compound  symmetry  case  theory  remark  result
AlN(0001) 2×2 (N adatoms, H-covered)  -  reaction H(g) + H* → H2(g) (abstraction by a radical) at a surface N adatom, surface supercell of 1.00 nm²  r2SCAN+rVV10  -  zero-point correction to the activation barrier (from the adsorbed state) -0.02 eV; zero-point correction to the transition-state energy (relative to the separated reactants) -0.02 eV; zero-point correction to the adsorption energy before reaction 0.01 eV; zero-point correction to the reaction energy (from the separated reactants to the separated products) -0.04 eV
β-Ga2O3  C2/m  Ge–Fe defect pair (Ge(Ga)–Fe(Ga)), energetically preferred configuration in each charge state  hybrid DFT (HSE06)  the supercell may bias an open shell's anisotropy; its two charges lie on unlike sites or axes; not checked against measurements  transition level above the valence band top at a hydrostatic volume change of -1.5% (+1/0) 3.339 eV; transition level above the valence band top at a hydrostatic volume change of +1.5% (+1/0) 3.241 eV; transition level above the valence band top at -2% biaxial strain in the (001) plane (+1/0) 3.394 eV; transition level above the valence band top at +2% biaxial strain in the (001) plane (+1/0) 3.074 eV; transition level above the valence band top at -1% strain under uniaxial stress along [100] (+1/0) 3.298 eV; transition level above the valence band top at +1% strain under uniaxial stress along [100] (+1/0) 3.280 eV
amorphous In-Ga-Zn oxide (In:Ga:Zn = 2:1:3)  -  Ga atom (with a share of the trapped electrons; neighbours O at 1.83, 1.94 and 1.98 Å; nearest metal In at 2.70 Å; 3.02 Å from the defect) at an O vacancy holding one H (charge -1; as H on metal; the missing O was bonded to 2 In, 1 Ga and 1 Zn; nearest metals In at 2.0 Å, In at 2.2 Å, Zn at 2.5 Å, Ga at 3.0 Å and Zn at 3.1 Å)  DFT (r2SCAN)  a learned potential made the glass; metals trap two of the electrons, and in HSE06 such forms are almost never as stable as charge +1  gain of s electrons in the atom's sphere (relative to the same atom without the defect) 0.11
gaseous WCl5(C2H4)  -  name: pentachloro(ethylene)tungsten  G0W0@ωB97X-D3(BJ)//ωB97X-D3(BJ)  not checked against measurements  binding energy of occupied level 19 (counted from the highest, with levels of like energy grouped) 25.0 eV; binding energy of occupied level 20 (counted from the highest, with levels of like energy grouped) 25.6 eV; binding energy of occupied level 21 (counted from the highest, with levels of like energy grouped) 25.9 eV
gaseous Ir(C12H15Si)(cod) (C12H15Si has SMILES C[Si](C)(C)[c-]1ccc2ccccc21)  -  from the crystal with space group Pbca, 8 formula units per primitive cell, hypothetical packing copied from the Co analogue  rev-vdW-DF2  -  dipole moment 0.41 D; mean Ir-C bond length 2.220 Å
dissociation of adsorbed SiF2I2 into adsorbed SiF2I and I on Ni/Si-terminated NiSi(010) (b < a < c setting)  -  -  harmonic transition-state theory on rev-vdW-DF2  this method missed its lab check on barriers  log10 of the forward rate constant in s⁻¹ (200 °C) 11.3; log10 of the forward rate constant in s⁻¹ (300 °C) 11.5; log10 of the forward rate constant in s⁻¹ (400 °C) 11.6; log10 of the backward rate constant in s⁻¹ (300 °C, per site at unit coverages) -1.2; log10 of the reaction probability per collision from the gas (300 °C) -0.4
Ti5Si3  P63/mcm  Cl at a vacancy trap on the Ti sublattice, lowest of the inequivalent Ti sites, Cl coordinated by 5 Ti, vacancy formation included, Cl from HCl releasing H2, removed Ti referenced to the pure element  PBEsol on rescaled r2SCAN geometries  not checked against measurements; a site further from the vacancy may bind it more  solution energy (without zero-point energy) 1.98 eV; solution energy (with zero-point energy from r2SCAN) 1.98 eV
C2H4(ads) on NiAl(100) with Al termination  -  -  detailed balance with unit sticking on rev-vdW-DF2  this method missed its lab check on binding energies  log10 of the desorption rate constant in s⁻¹ (200 °C) -2.3; log10 of the desorption rate constant in s⁻¹ (300 °C) 0.9; log10 of the desorption rate constant in s⁻¹ (400 °C) 3.2
amorphous 3:2:1 indium-gallium-zinc oxide  -  O atom (neighbours Ga at 1.93 Å (which has 4 O), In at 2.18 Å (6 O), In at 2.26 Å (4 O), In at 2.27 Å (6 O); 2.56 Å from the defect) at an O vacancy (charge 0; the missing O was bonded to 2 In and 1 Ga; nearest metals In at 1.5 Å, In at 1.8 Å, Ga at 2.2 Å, In at 3.6 Å and Ga at 3.7 Å), 1 eV broadening applied, energy calibrant: measured ZnO peak  LAK with a full core hole on r2SCAN geometries  such values missed their lab check; a learned potential made the glass; the structure isn't a minimum in HSE06  onset of the O K-edge absorption (where the cross-section reaches 0.25 Mb) 531.19 eV; centroid of the O K-edge absorption (over 528 to 548 eV) 538.34 eV; peak energy of the O K-edge absorption (1st of 3 peaks) 534.0 eV; peak energy of the O K-edge absorption (2nd of 3 peaks) 538.0 eV; peak energy of the O K-edge absorption (3rd of 3 peaks) 542.3 eV
Ru(10-10) with 6.5 Cl per nm² on its terrace  -  etch step *RuOCl + *Cl → RuOCl2(g) (the Ru is an adatom, and takes Cl from the terrace), 0.92 nm² cell  transition-state theory on RPBE//r2SCAN+rVV10  not checked against measurements; its electronic state is in doubt; r2SCAN+rVV10's magnetism here may be an artefact; the products lie above the transition state; the saddle may be that of another motion  log10 of the rate constant of crossing the barrier in s⁻¹ (25 °C) 7.7; log10 of the rate constant of crossing the barrier in s⁻¹ (250 °C) 10.0; log10 of the rate constant of crossing the barrier in s⁻¹ (600 °C) 11.3
hexagonal La2O3  -  Si at the La position (Si(La)), spin state with total moment 1 μB for defect charge 0 and 0 μB for defect charge -1, metastable form of the defect at charge -1  r2SCAN + one-dimensional multiphonon theory with HSE06 coupling  one charge is never the lowest (negative U); depends on the cell's size; from an extrapolated curve; such values missed their lab check badly, and real capture can be far faster  direct multiphonon capture cross-section at 300 K (electron capture at charge 0) 2.2e-16 cm²
amorphous 1:3:6 indium-gallium-zinc oxide  -  O atom (bonded to 1 Ga and 2 Zn; 3.29 Å from the defect) at an O vacancy holding two H (charge +2; as one H on metal and a hydroxyl; the missing O was bonded to 1 Ga and 3 Zn; nearest metals Ga at 1.6 Å, Zn at 2.1 Å, Zn at 2.1 Å, Zn at 2.6 Å and In at 3.4 Å)  DFT (r2SCAN)  such values missed their lab check; a learned potential made the glass  quadrupole coupling C_Q of ¹⁷O 5.09 MHz; field-gradient asymmetry η 0.38
short-circuited TaN(111)/Hf0.5Zr0.5O2(001)/TaN(111) capacitor with a polar Pca2_1 film and Ta-terminated electrodes  -  thickness 8 cation planes, ordered alloy, NaCl-type TaN strained to the film, abrupt single-domain model, cubic fluorite as the polarization reference, top interface with 1/2 additional O per outermost cation, polarization down (away from the top)  LDA on r2SCAN+rVV10 geometries  not checked against measurements; an electrode reconstructed; an electrode reconstructed in the reference capacitor  shift of the top interface's electron barrier from the stoichiometric interface's -0.27 eV
α-cristobalite SiO2(101) with 4.9 NH2 per nm²  -  etch step (*O)SiF3 + HCl(g) → *OH + SiClF3(g) (HCl breaking the last Si-O back bond; once the site has reacted with 2 HF), 1.63 nm² cell  r2SCAN+rVV10  the surface is metastable, as it has a lower form  Si-Cl distance at the transition state (a bond that the reaction forms) 2.57 Å; O-H distance at the transition state (a bond that the reaction forms) 1.12 Å; Cl-H distance at the transition state (a bond that the reaction breaks) 1.70 Å; Si-O distance at the transition state (a bond that the reaction breaks) 1.71 Å; lower bound on the transition state's imaginary frequency 351 cm-1
single Al adatom on monolayer h-BN  -  -  transition-state theory on rev-vdW-DF2 with r2SCAN+rVV10's prefactor  the same calculation in r2SCAN+rVV10 missed its lab check on barriers; only a scale, as the barrier is under 3 kT  rate per path of hopping in the easiest direction (25 °C) 3.8e+11 s⁻¹; rate per path of hopping in the easiest direction (100 °C) 4.8e+11 s⁻¹; rate per path of hopping in the easiest direction (250 °C) 6.3e+11 s⁻¹; rate per path of hopping in the easiest direction (400 °C) 7.4e+11 s⁻¹
Si(100)-(2×1), with one I on each dimer atom  -  etch step F2(g) → F (on a further I) + F (on a further I), with none of the surface's bonds parted, and I-I formed (the first reaction of F2 near the Si-Si dimer bond of (*Si)2(*SiI)SiI), 1.18 nm² cell  rev-vdW-DF2//r2SCAN+rVV10  not checked against measurements; includes the strain of a crowded layer  reaction energy (from the separated reactants to the product) -1.72 eV